Calculated properties

- GaHfN2 (#164): r²SCAN net magnetic moment 0.00 μB per atom
- BaMnFe4O8 (#159): r²SCAN+U net magnetic moment 0.00 μB per atom
- Mg5Co2Ni6Zn3 (R-3m): r²SCAN net magnetic moment 0.00 μB per atom
- TiRu3B2 (P3m1): r²SCAN net magnetic moment 0.00 μB per atom
- In7Ge3 (I4/mmm): r²SCAN net magnetic moment 0.00 μB per atom
- Cu2SeO6 (#2): r²SCAN+rVV10 net magnetic moment 0.00 μB per atom
- Zn2N (#166): r²SCAN net magnetic moment 0.00 μB per atom
- Ba3Ni2O5 (#71): r²SCAN+U net magnetic moment 0.00 μB per atom
- Nb4MoN3 (I4mm): r²SCAN net magnetic moment 0.00 μB per atom
- SrNdMnRuO6 (#4): r²SCAN+U (remark: 4f moments left out) net magnetic moment 0.20 μB per atom
- Fe2SeS2 (#12): r²SCAN+rVV10 net magnetic moment 0.00 μB per atom
- Ti2Co3RhIn2 (#224): GGA-PBEsol (remark: the magnetic order is undecided) net magnetic moment 0.25 μB per atom
- antifluorite Rb2Te: r²SCAN+rVV10 net magnetic moment 0.00 μB per atom
- CuInZrTe4 (#156): r²SCAN+rVV10 net magnetic moment 0.00 μB per atom
- Co3GaGe3 (P-1): r²SCAN (remark: the magnetic order is undecided) net magnetic moment 0.00 μB per atom
- MnCuAl (#74): r²SCAN net magnetic moment 0.00 μB per atom